HSE06 gives SnCuPd2 in #123 a D(E) averaged from about 0.2 eV below to about 0.2 eV above EF of 0.361 states/eV per atom, a mean magnitude of the group velocity on the Fermi surface of 7.137 10⁵ m/s, a Voigt–Reuss–Hill shear modulus of 45.81 GPa, a Hill Young's modulus EH of 124.6 GPa, an elastic modulus C11 of 188.9 GPa and an elastic modulus C12 of 111.7 GPa.
PBEsol predicts that Ga2Pd5Sr in #71 ((100) in-plane biaxial strain of +1.2%) has a D(E) averaged from about 0.2 eV below to about 0.2 eV above EF of 0.306 states/eV per atom, an E_strained − E_unstrained of 2.838 meV atom⁻¹ and a mean in-plane normal stress in the tension-positive convention of 2.088 GPa.